First-principles data

bare low-quartz SiO2(0001) closed by Si-O-Si bridges, band of the antisymmetric Si-C stretch of CH3 bonded to Si (mixed with the rock of CH3 bonded to Si; one mode per cell) at the reacting site after the step SiMe3(NMe2) → SiMe3* + NMe2*, cell area 1.4 nm²
functional: PBEsol
remark: such values missed their lab check in r2SCAN+rVV10; the product may have lower forms
harmonic wavenumber: 660 cm^-1